Simulation summary

crystal & case & theory & remark & result \\
\hline
a-SiO₂ with a surface OH coverage of 4.1 per nm² & reaction O-H* + SiH2I2 → O-SiHI2* + H2 at a full inhibitor layer of (dimethylamino)trimethylsilane (bound by SiMe3(NMe2) + H* → SiC3H9* + C2H7N; 2.8 per nm²), less one molecule per cell,, 1.45 nm² cell, gas at 10 Pa & transition-state theory on optB88-vdW//r2SCAN+rVV10 & not checked against measurements; a higher saddle may lie on the way; an unconfirmed saddle; one patch of a glass that a learned potential made; the slab has a lower form; with estimated vibrations & log10(net TOF / s⁻¹) at 250 °C, without competing reactions -13.0; log10(net TOF / s⁻¹) at 400 °C, without competing reactions -10.3; log10(net TOF / s⁻¹) at 550 °C, without competing reactions -8.6 \\
bare TiN(100) & reaction [C2H5S]* + MoCl5 → Cl* + [C2H5S]MoCl4* at a full inhibitor layer of ethanethiol (bound by EtSH → C2H5S* + ½ H2; 5.0 per nm²), 1.78 nm² cell, gas at 10 Pa & transition-state theory on r2SCAN+rVV10 & not checked against measurements; from a constrained structure, not a true saddle; in the adsorbed product the ligand only bridges to the surface; its electronic state is in doubt; no saddle was found; other bonds change too; the adsorbed precursor is ionized, so this holds only at about one per cell; the product can fall back, so it assumes a further step that takes 1 s; with estimated vibrations & log10(net TOF / s⁻¹) at 250 °C, without competing reactions 4.1; log10(net TOF / s⁻¹) at 400 °C, without competing reactions 3.9; log10(net TOF / s⁻¹) at 550 °C, without competing reactions 0.7 \\
bare Cu(111) & reaction C2F3O2* → C2F3O* + O* at a full inhibitor layer of CF3COOH (bound by CF3COOH → C2O2F3* + ½ H2; 6.1 per nm²), 1.48 nm² cell & transition-state theory on optB88-vdW//r2SCAN+rVV10 & r2SCAN+rVV10 missed its lab check on layers' densities and losses; faster ways of decomposing weren't searched; other bonds change too; the product can fall back, so it assumes a further step that takes 1 s; the products may lie far above their lowest places; with estimated vibrations & log10(net TOF / s⁻¹) at 150 °C, without competing reactions -22.4; log10(net TOF / s⁻¹) at 250 °C, without competing reactions -18.2; log10(net TOF / s⁻¹) at 350 °C, without competing reactions -15.3; log10(net TOF / s⁻¹) at 450 °C, without competing reactions -13.2 \\
aminated m-HfO₂(001) with 3.8 bridging NH₂/nm² and 3.8 bridging OH/nm² & reaction O-H* + Ru(EtCp)2 → O-Ru(EtCp)* + EtCpH (Ru(EtCp)2 = bis(ethylcyclopentadienyl)ruthenium), 1.06 nm² cell, gas at 10 Pa & transition-state theory on HSE06-D3(BJ)//r2SCAN+rVV10 & r2SCAN+rVV10 missed its lab check on sticking probabilities; a higher saddle may lie on the way; crowded by its periodic images; the slab has a lower form & log10(net TOF / s⁻¹) at 150 °C, without competing reactions -16.8; log10(net TOF / s⁻¹) at 250 °C, without competing reactions -13.7; log10(net TOF / s⁻¹) at 350 °C, without competing reactions -11.6; log10(net TOF / s⁻¹) at 450 °C, without competing reactions -10.1 \\